Q: What does r2SCAN with a full core hole give for an O atom (neighbours Ga at 1.79 Å (which has 4 O), Ga at 1.79 Å (4 O); 2.98 Å from the defect) at an O vacancy (charge +2; the missing O was bonded to 2 In and 2 Zn; nearest metals Zn at 2.3 Å, Zn at 3.1 Å, In at 3.1 Å and In at 3.2 Å) in reduced-density amorphous InGaZnO4 (ρ = 5.24 g cm⁻³) (1 eV broadening, energy scale calibrated to ZnO's measured peak) (remark: such values missed their lab check; a learned potential made the glass)?
A: The onset of the O K-edge absorption (where the cross-section reaches 0.25 Mb) is 531.47 eV, the centroid of the O K-edge absorption (over 528 to 548 eV) is 538.40 eV, the peak energy of the O K-edge absorption (1st of 4 peaks) is 535.0 eV, the peak energy of the O K-edge absorption (2nd of 4 peaks) is 537.1 eV, the peak energy of the O K-edge absorption (3rd of 4 peaks) is 541.0 eV and the peak energy of the O K-edge absorption (4th of 4 peaks) is 543.2 eV.

Q: What does transition-state theory on HSE06-D3(BJ)//r2SCAN+rVV10 give for the reaction O-H* + MoF6 → O-MoF5* + HF at a full inhibitor layer of acetic acid (bound by AcOH + OH* → C2H3O2* + H2O; 3.4 per nm²) on a-SiO2 with a surface OH coverage of 4.1 per nm² (1.45 nm² cell, gas at 10 Pa) (remark: not checked against measurements; one patch of a glass that a learned potential made; the slab has a lower form; with estimated vibrations)?
A: The log10 of the rate constant of the reaction from the adsorbed state in s⁻¹ (400 °C) is -3.4.